IrAsTe [Pmn21], +2% biaxial strain in the (100) plane
functional: DFT-PBEsol
calculated band gap: 0.0 eV

BiSb3Se6 [Pmn21, no. 31]
functional: rVV10
E_f: -0.3 eV atom⁻¹

Sc2O2S [P-3m1, no. 164], ε_[0001] = -3%, uniaxial
functional: DSH
calculated minimum direct energy gap: 4.480 eV

PdAuIn2 [P-3m1], -1.5% biaxial strain in the (0001) plane
functional: DFT-r2SCAN
wavenumber of the lowest-lying optical phonon at the Brillouin zone centre (negative if imaginary): 93.18 cm^-1